DFT results

Within GGA-PBEsol, CrFeSTe (space group P3m1, No. 156) is found to have a magnetic moment per atom of 0.0 μB per atom.

Ru3Ir (space group Pmm2) (-1.5% biaxial strain in the (010) plane) was studied in PET-MAD-S 1.6 (machine-learned potential), where its V/N equals 13 Å3/atom.

SnZn3O4 (space group Cm) was studied in GGA-PBEsol, where its me* equals 0.61 mₑ.

Within PBE+U, TbEuNi2B8 (space group I4/mmm) is found to have a formation energy from the elements of -0.5 eV atom⁻¹.

NaAu2N (space group P4/mmm) was studied in r²SCAN, where its calculated bandgap energy equals 0.0 eV.

NbNiAl2 (space group I-4m2, No. 119) (ε_biax = -1.5% in the (001) plane) was studied in GGA-PBE, where its calculated bandgap energy equals 0.0 eV.

Na2LiClBr2 (space group P3m1) was studied in PET-MAD-S 1.6 (machine-learned potential), where its lowest zone-center optical phonon frequency (negative if imaginary) equals 63.16 cm-1.

Within MS2, MnP-type IrSi (space group Pnma) (at 10 GPa) is found to have a density of electronic states g(E) within roughly 0.2 eV on either side of the Fermi level of 0.343 states/eV per atom.

HfZr2SiS8 (space group P-4m2, No. 115) was studied in GGA-PBE, where its ρ equals 4.407 g/cm^3, its ⟨dNN⟩ equals 2.476 angstrom, its lattice parameter a equals 4.312 angstrom, its unit-cell parameter c equals 13.08 angstrom and its mean bond length between the Si site and its 4 nearest neighbours equals 2.422 angstrom.

Ge3Si (space group P-4m2, No. 115) was studied in PET-OMAD-S (machine-learned potential), where its V/N equals 22 Å3/atom.

Cu (space group Fm-3m) (at 8 GPa) was studied in GGA-PBEsol (remark: doubtful), where its relative volume variation equals -4.254 %.

Within WC, NaLaSn2O6 (space group I-42m, No. 121) is found to have a V/N of 13 Å3/atom.

Within LDA, Sn2GeSi7 (space group Imm2, No. 44) is found to have a V/N of 22 Å3/atom.

Zr4Co2Cd5 (space group P2/m, No. 10) was studied in GGA-PBE, where its magnetic moment per atom equals 0.0 μB per atom.

AuCd-type MoIr (+2% uniaxial deformation along [010], cell otherwise fixed) was studied in GGA-PBEsol, where its density of electronic states g(E) within roughly 0.2 eV on either side of the Fermi level equals 0.686 states/eV per atom, its average Fermi velocity equals 5.581 10⁵ m/s, its energy relative to the unstrained structure equals 11.14 meV per atom and its axial stress under uniaxial loading (tensile positive) equals 11.95 GPa.

Within WC, V6O7F5 (space group Amm2, No. 38) (Amm2 atomic arrangement with 43% mixed pairs) is found to have a magnetic moment per atom of 0.6 μB per atom.

Within vdW-DF-cx, niobium(V) oxide (Nb2O5) (space group I4/mmm, No. 139) is found to have a formation energy from the elements of -2.6 eV atom⁻¹. When Nb2O5 (Ta2O5 type) is measured, the formation enthalpy is -1904 kJ/mol (298 K).

An isolated sheet of lead(II) oxide (PbO) was studied in HSE03, where its calculated lowest direct bandgap equals 3.540 eV.

Within GGA-PBEsol, GaAlN2 (space group P3m1, No. 156) is found to have a V/N of 11 Å3/atom.

Within GGA-PBE, Y2GaIn2As (space group Amm2) (at 1.5 GPa) is found to have a maximum distance from As to its first-shell neighbors of 3.230 angstrom and a relative volume variation of -2.276 %.

Within GGA-PBEsol, rock-salt palladium hydride is found to have a density of electronic states g(E) within roughly 0.2 eV on either side of the Fermi level of 0.234 states/eV per atom and an average Fermi velocity of 7.733 10⁵ m/s.

Within MACE-MPA-0 (machine-learned potential), Pt4Ni4Ge3Sn5 (space group Pm) (remark: without LO-TO splitting) is found to have a top zone-centre optical mode of 219 cm-1.

MgZrBi2 (space group R-3m, No. 166) (-1% [0001] uniaxial strain) was studied in GGA-PBEsol, where its lattice parameter a equals 4.148 angstrom, its unit-cell parameter c equals 21.55 angstrom, its ρ equals 8.277 g/cm^3, its ⟨dNN⟩ equals 2.990 angstrom, its shortest bond length from Mg to its first coordination sphere equals 2.999 angstrom and its maximum distance from Mg to its first-shell neighbors equals 2.999 angstrom.

Pb3Zr2TiO9 (space group Amm2, No. 38) (under 4 GPa) was studied in GGA-PBE (remark: doubtful), where its me* equals 1.77 mₑ.